Computed values

compound & symmetry & case & method & remark & E_vac − E_CBM [eV] \\
\hline
Ba2CoB2O6 (100) & C2/m, #12 & thickness t = 8.3 Å & HSE06 & not the ground state & 0.72 \\
RbKCd2As2 (11-20) & P-3m1, #164 & thickness t = 9.0 Å & PBEsol & - & 3.04 \\